DFT results

ωB97M(2)//PBE0-D3(BJ) run on gas-phase reaction Mo(PhEt)2 → Mo(PhEt) + PhEt, PhEt: ethylbenzene (remark: not checked against measurements) finished: ΔH_rxn at 298 K = 390.0 kJ mol⁻¹
harmonic transition-state theory on RPBE//rev-vdW-DF2 run on reaction Ti(CH3NCH2)(N(CH3)2)3* → Ti(N(CH3)2)3* + CH3NCH2* on Al-terminated γ-TiAl(110) (remark: may include the slab's own magnetism; a lower path, on which other bonds change too, may exist) finished: decadic logarithm of the forward rate coefficient in s⁻¹ at 200 °C = 9.7, decadic logarithm of the forward rate coefficient in s⁻¹ at 300 °C = 10.4, decadic logarithm of the forward rate coefficient in s⁻¹ at 400 °C = 10.9, common logarithm of the rate constant of the back reaction in s⁻¹ per site, at 300 °C and unit coverages = 0.3
PBE0-D3(BJ)/SMD//B3LYP-D4 run on aqueous cleavage of the Si-O bond of Si(CH2SiH3)(OH)2-OSiH3 (a cluster model of a low-k film or a silane's monolayer) by H3PO4, 3 additional explicit H₂O, etchant at 1 mol L⁻¹, associative reaction path (remark: this method missed its lab check) finished: G(reactant complex) − G(separated reactants) at 25 °C = 8.5 kJ mol⁻¹, relative Gibbs energy of TS1 (Si-O formation, 25 °C, separated reactants taken as zero) = 61.1 kJ mol⁻¹, free energy of intermediate 1 (adduct) at 25 °C with respect to the separated reactants = 56.4 kJ mol⁻¹, TS2 free energy referenced to the free reactants (H-transfer step, T = 25 °C) = 62.7 kJ mol⁻¹, second-intermediate free energy referenced to the free reactants (adduct, 25 °C) = 62.8 kJ mol⁻¹, G_rel of TS3 (breaking Si···O bond, 2 H transfers, zero at separated reactants, 25 °C) = 78.4 kJ mol⁻¹
r2SCAN+rVV10 run on a free-standing (-101) film of 8 cation layers cut from monoclinic (P21/c) Hf0.5Zr0.5O2, Hf and Zr in alternate planes, with 2 H2O taken up on each face per 35 Å² cell (remark: not checked against measurements) finished: ⟨M–H2O⟩ bond length for surface H2O on 1 metal center = 2.29 Å, average q_Bader of surface H2O bound to 1 cation = 0.01 e
rev-vdW-DF2 run on pristine (0001) face of the α polymorph of Al2O3, ordered monolayer of the thiol C10H5F17S (R-SH → RS* + H*, R = 1H,1H,2H,2H-perfluorodecyl, H* on a surface anion), 2.56 molecules/nm², 1 per cell (remark: not checked against measurements) finished: energy change per molecule on reaction of the gas with the uncoated surface (negative if energy is released) = -2.34 eV, ΔE_rxn per unit area (vs uncoated surface + gas, negative if exothermic) = -6.0 eV/nm²
optB88-vdW//rev-vdW-DF2 run on surface step CH3C(C)C(CH2)CH3* + O* → CH3C(C)C(CH)CH3* + OH* on the (0001) face of ruthenium (remark: the same calculation in rev-vdW-DF2 missed its lab check) finished: E_a relative to separately adsorbed reactants = 1.53 eV
PBE0-D3(BJ) on r2SCAN+rVV10 geometries run on low-density non-crystalline SiO2, one H2O molecule, site of lowest insertion energy in one supercell, nearest atom of the unperturbed glass 3.02 Å from its center, tightest contact H–O 2.21 Å (remark: not checked against measurements; the glass is a bond-switching model) finished: dissolution energy (referenced to the free gas, negative if favorable) = -0.44 eV
HSE run on a-InGaZnO4 containing one V_O (cooling rate = 270 K/ps), sample #5 (168 atoms), Fermi level at the CBM, relative to ½O2 (remark: a learned potential made the glass; not checked against measurements; corrected for the glass's own relaxation; a lower path may be missing) finished: combined formation (lowest) and long-range migration energy, E_f + E_b, in the +2 charge state = 3.45 eV